NiCN2 (space group P63/mmc), element: Ni
functional: PBEsol+U+V
mean Hubbard parameter U from linear-response calculations: 8.34 eV
metal–ligand Hubbard ⟨V⟩ (LR): 1.08 eV
d-state share of the valence band edge calculated with PBEsol+U+V: 7 %

SrNiTeO₆ (space group P312), element: Ni
functional: PBEsol+U+V
mean Hubbard parameter U from linear-response calculations: 9.78 eV
metal–ligand Hubbard ⟨V⟩ (LR): 1.22 eV
d-state share of the valence band edge calculated with PBEsol+U+V: 3 %

CsMnBr₃ (space group Pm3̄m), element: Mn
functional: PBEsol+U+V
mean Hubbard parameter U from linear-response calculations: 5.43 eV
metal–ligand Hubbard ⟨V⟩ (LR): 0.26 eV
d-state share of the valence band edge calculated with PBEsol+U+V: 3 %

Ca₂CoRuO₆ (space group R3̄), element: Co
functional: PBEsol+U+V
mean Hubbard parameter U from linear-response calculations: 8.76 eV
metal–ligand Hubbard ⟨V⟩ (LR): 1.52 eV
d-state share of the valence band edge calculated with PBEsol+U+V: 20 %

Fe₂TiO₅ (space group Cc), element: Fe
functional: PBEsol+U+V
mean Hubbard parameter U from linear-response calculations: 6.23 eV
metal–ligand Hubbard ⟨V⟩ (LR): 1.11 eV
d-state share of the valence band edge calculated with PBEsol+U+V: 14 %

K₃CoF₆ (space group I4/m), element: Co
functional: PBEsol+U+V
mean Hubbard parameter U from linear-response calculations: 5.32 eV
metal–ligand Hubbard ⟨V⟩ (LR): 1.45 eV
d-state share of the valence band edge calculated with PBEsol+U+V: 21 %

Fe₄O₅ (space group Cmcm), element: Fe
functional: PBEsol+U+V
mean Hubbard parameter U from linear-response calculations: 6.49 eV
metal–ligand Hubbard ⟨V⟩ (LR): 0.80 eV
d-state share of the valence band edge calculated with PBEsol+U+V: 28 %

Mn₄AsCl₅ (space group C2/m), element: Mn
functional: PBEsol+U+V
mean Hubbard parameter U from linear-response calculations: 5.46 eV
metal–ligand Hubbard ⟨V⟩ (LR): 0.15 eV
d-state share of the valence band edge calculated with PBEsol+U+V: 25 %

Mn₉O₈Cl₂ (space group P4̄m2), element: Mn
functional: PBEsol+U+V
mean Hubbard parameter U from linear-response calculations: 6.30 eV
metal–ligand Hubbard ⟨V⟩ (LR): 0.85 eV
d-state share of the valence band edge calculated with PBEsol+U+V: 15 %

KCrF₃ (space group I4/mcm), element: Cr
functional: PBEsol+U+V
mean Hubbard parameter U from linear-response calculations: 6.77 eV
metal–ligand Hubbard ⟨V⟩ (LR): 1.39 eV
d-state share of the valence band edge calculated with PBEsol+U+V: 70 %

rhombohedral double perovskite Sr₂CrOsO₆, element: Os
functional: PBEsol+U+V
mean Hubbard parameter U from linear-response calculations: 4.24 eV
metal–ligand Hubbard ⟨V⟩ (LR): 1.22 eV
d-state share of the valence band edge calculated with PBEsol+U+V: 32 %

Cs3Co2O5 (space group Pm), element: Co
functional: PBEsol+U+V
mean Hubbard parameter U from linear-response calculations: 7.37 eV
metal–ligand Hubbard ⟨V⟩ (LR): 1.80 eV
d-state share of the valence band edge calculated with PBEsol+U+V: 11 %

Cu₂ZnO₄ (space group Fd3̄m), element: Cu
functional: PBEsol+U+V
mean Hubbard parameter U from linear-response calculations: 8.57 eV
metal–ligand Hubbard ⟨V⟩ (LR): 1.01 eV
d-state share of the valence band edge calculated with PBEsol+U+V: 10 %

CoMoCl₆ (space group C2), element: Mo
functional: PBEsol+U+V
mean Hubbard parameter U from linear-response calculations: 3.44 eV
metal–ligand Hubbard ⟨V⟩ (LR): 0.28 eV
d-state share of the valence band edge calculated with PBEsol+U+V: 36 %

Mn₇O₈ (space group Fm3̄m), element: Mn
functional: PBEsol+U+V
mean Hubbard parameter U from linear-response calculations: 6.20 eV
metal–ligand Hubbard ⟨V⟩ (LR): 0.68 eV
d-state share of the valence band edge calculated with PBEsol+U+V: 30 %

AlVMo₂O₆ (space group R32), element: Mo
functional: PBEsol+U+V
mean Hubbard parameter U from linear-response calculations: 4.50 eV
d-state share of the valence band edge calculated with PBEsol+U+V: 63 %

NaCuFe2S4 (space group Pmn21), element: Fe
functional: PBEsol+U+V
mean Hubbard parameter U from linear-response calculations: 5.91 eV
metal–ligand Hubbard ⟨V⟩ (LR): 0.68 eV
d-state share of the valence band edge calculated with PBEsol+U+V: 47 %

RbLiMnO2 (space group I-4m2), element: Mn
functional: PBEsol+U+V
mean Hubbard parameter U from linear-response calculations: 6.23 eV
metal–ligand Hubbard ⟨V⟩ (LR): 1.05 eV
d-state share of the valence band edge calculated with PBEsol+U+V: 30 %

MnFe₂O₄ (space group Imma), element: Mn
functional: PBEsol+U+V
mean Hubbard parameter U from linear-response calculations: 6.96 eV
metal–ligand Hubbard ⟨V⟩ (LR): 0.91 eV
d-state share of the valence band edge calculated with PBEsol+U+V: 32 %

Pb₂CrWO₆ (space group I4mm), element: W
functional: PBEsol+U+V
mean Hubbard parameter U from linear-response calculations: 3.91 eV
metal–ligand Hubbard ⟨V⟩ (LR): 0.90 eV
d-state share of the valence band edge calculated with PBEsol+U+V: 51 %

Co₃CrI₈ (space group Cc), element: Cr
functional: PBEsol+U+V
mean Hubbard parameter U from linear-response calculations: 6.04 eV
metal–ligand Hubbard ⟨V⟩ (LR): 0.12 eV
d-state share of the valence band edge calculated with PBEsol+U+V: 18 %

Li₄AgFeCl₈ (space group C2/m), element: Fe
functional: PBEsol+U+V
mean Hubbard parameter U from linear-response calculations: 5.53 eV
metal–ligand Hubbard ⟨V⟩ (LR): 0.31 eV
d-state share of the valence band edge calculated with PBEsol+U+V: 10 %

Ac₂CoMnO₆ (space group C2/m), element: Mn
functional: PBEsol+U+V
mean Hubbard parameter U from linear-response calculations: 7.41 eV
metal–ligand Hubbard ⟨V⟩ (LR): 0.92 eV
d-state share of the valence band edge calculated with PBEsol+U+V: 12 %

TiCl₂F (space group Immm), element: Ti
functional: PBEsol+U+V
mean Hubbard parameter U from linear-response calculations: 4.77 eV
metal–ligand Hubbard ⟨V⟩ (LR): 0.64 eV
d-state share of the valence band edge calculated with PBEsol+U+V: 57 %